[PET-OMat-S (machine-learned potential)] TaTiSi3C5 in Cm: bulk modulus B0 = 187 GPa
[optPBE-vdW] Ge2SeTe in P21/m, sheet, 2 layers: ionization potential = 4.43 eV